First-principles data

elementary step MoBr4* → MoBr3* + Br* on NH-covered Mo(110) with 10.7 preadsorbed NH per nm², supercell area of 1.12 nm² by rev-vdW-DF2 (remark: this method missed its lab check on clean surfaces' barriers) -> transition-state energy relative to the gas-phase reactant -3.16 eV
reaction Ru(cymene)(tmm)* → Ru(cyclo[C(C(CH3)2)CHCHC(CH3)CHCH])(tmm)* + H* on Ru(0001) precovered with 7.5 NH per nm², 1.59 nm² cell, cymene: p-cymene, tmm: trimethylenemethane by optB88-vdW//rev-vdW-DF2 (remark: the same calculation in rev-vdW-DF2 missed its lab check on clean surfaces' barriers; the layer has a lower arrangement that the search missed; any barrier to entering the layer is left out) -> transition-state energy relative to the gas-phase reactant 0.02 eV
H2O* → OH* + H* on Rh(111) at an hfac precoverage of 1.3 nm⁻², 1.57 nm² cell, hfac: hexafluoroacetylacetonate by r2SCAN+rVV10//rev-vdW-DF2 (remark: the same calculation in rev-vdW-DF2 missed its lab check on clean surfaces' barriers; any barrier to entering the layer is left out; the slab's lower magnetic state isn't used) -> transition-state energy relative to the gas-phase reactant 0.13 eV